Ti₃HfN₂ (Pmn2₁, No. 31), (001) in-plane biaxial strain of +2.4%, no out-of-plane cell relaxation
functional: DFT (PBEsol)
density of states within about 0.4 eV of the Fermi level: 0.540 states/eV per atom
energy relative to the unstrained cell: 21.20 meV/atom
mean in-plane stress, positive in tension: 10.68 GPa

PbSnO2Se (I4mm)
functional: DFT (PBE)
density of states within about 0.2 eV of the Fermi level: 0.407 states/eV per atom

AlZnNi₆C₂ (P4/mmm, No. 123)
functional: MACE-MPA-0 (machine-learned potential)
volume: 11 Å³/atom

Sc2InGaO6 (P-6m2)
functional: MACE-MPA-0+D3(BJ) (machine-learned potential)
remark: without LO-TO splitting
top optical phonon: 690 cm-1

MnPSe₃, 2D slab, using the MnPS₃ cell parameters
functional: DFT (PBEsol)
net moment: 0.9 μB/atom

fcc Al, at 3 GPa
functional: DFT-LDA
calculated band gap: 0.0 eV
experiment: Al (Fm-3m) at ambient pressure: band gap 0 eV (a metal, no gap)

Al₂YLaO₆ (P4/mmm, No. 123), applied [110]–[001] shear of +2.25%
functional: DFT (PBE)
remark: doubtful
shortest distance from La to its first shell of neighbours: 2.663 Å
longest distance from La to its first shell of neighbours: 2.711 Å

AlYSc₂N₄ (P4/mmm, No. 123)
functional: DFT (PBEsol)
elastic constant C44: 149.7 GPa
Poisson's ratio (Hill average): 0.201
longitudinal speed of sound in a polycrystal: 9.035 km/s
transverse speed of sound in a polycrystal: 5.529 km/s
elastic Debye temperature: 804.9 K